First-principles data

PBEsol predicts that interstitial Li in beta-Si3N4 (P63/m) (charge +1) has a lithium–nitrogen distance for the 6 closest nitrogen neighbors of 2.45 angstrom.